Simulation summary

Crystal  System  Functional  Remark  Result
reaction AlH2(Cp)* → AlH(Cp)* + H* on Al/Cu-terminated θ-CuAl2(101)  -  optB88-vdW//rev-vdW-DF2  this method puts whole depositions too far uphill  ΔE of reaction with adsorbates at infinite separation -0.19 eV
polar orthorhombic (Pca21) Hf0.5Zr0.5O2 with N on 3.12% of the anion sites and compensating vacancies on 1.56% of the O sites  ε = -2% (biaxial), (001) film, Hf16Zr16O61N2 SQS supercell, uniform P reversal, oxygen moving across the cation planes via a Pbcm structure  HSE06 on r2SCAN+rVV10 geometries  not checked against measurements  barrier height for polarization switching 163.3 meV per formula unit
an O vacancy near the interface of amorphous La2O3 on amorphous HfO2  2.2 Å into the amorphous HfO2 from interface 2, at a site bonded to 4 Hf  HSE06  one site in one model  integrated spin density in charge state -2 0.00 μ_B; minimum hafnium–hafnium separation across the vacancy in the -2 charge state 3.29 Å
amorphous Ga-Zn-O with Ga:Zn = 1:2  H atom (neighbours Ga at 1.70 Å (which has 3 O), Zn at 1.74 Å (2 O); nearest O at 2.56 and 2.90 Å) at an O vacancy holding one H (charge 0; as H on metal; the missing O was bonded to 2 Ga and 1 Zn; nearest metals Zn at 1.6 Å, Ga at 1.9 Å, Ga at 2.1 Å, Zn at 3.1 Å and Zn at 3.5 Å)  r2SCAN  a learned potential made the glass; this form is never the stable one in HSE06  s-like net spin within the atom's PAW radius 0.027 electrons
pristine Nb(110) surface  reaction Ti(NMe2)4 → Ti(NMe2)3* + NMe2* (dissociative adsorption), 1.23 nm² surface cell  rev-vdW-DF2//r2SCAN+rVV10  not checked against measurements; its electronic state is in doubt  pre-reaction adsorption energy, negative when bound -2.56 eV; reaction energy relative to the separated reactants -2.15 eV
interstitial H in non-crystalline InGaZnO4  -  HSE06 (relaxed in HSE06) + transition-state theory with r2SCAN prefactors  a learned potential made the glass; the activation energy is too high, to judge by measurements  sample-to-sample spread (σ) of the diffusion activation energy Ea, q = +1, over 100–400 °C 0.17 eV
interstitial O near the interface of amorphous Al2O3 on amorphous SiO2  5.5 Å into the amorphous SiO2 from interface 1, bonded to 2 Si at charge +1, bonded to 2 Si at charge -2  TASK  one site in one model; one charge is only metastable; includes a wider rearrangement of the stack; the defect moves or rebonds away from this site; not converged with the cell's size; its depth differs with its charge; the same calculation in HSE06 missed its lab check  (-1/-2) charge transition level above the VBM of amorphous Al2O3 -0.05 eV
fluorinated monoclinic HfO2(-111), with 18.3 F per nm²  reaction HfH* + F* + H2(g) → HfH2* + HF(g) at a top Hf atom (originally bonded to 6 F; already out on the surface, 6.3 Å from its lattice site), in a rebuilt form of the surface, 1.31 nm² cell  RPBE//r2SCAN+rVV10  not checked against measurements; includes a rearrangement of the surface; the surface has many rebuilt forms, and lower ones may exist; the surface is metastable, as it has a lower form  ΔE_uptake of the ligand 2.36 eV